Calculated properties

compound; symmetry; theory; bulk modulus [GPa]
intermetallic ZrCo₅; F4̄3m; MACE-MPA-0 (machine-learned potential); 184
Al₂Ga₃P₃As₂; R3m; GGA-PBEsol; 79
lithium barium selenide Li₂BaSe₂; P3̄m1; GGA-PBEsol; 36
intermetallic ScCu₅; P6/mmm; HSE; 110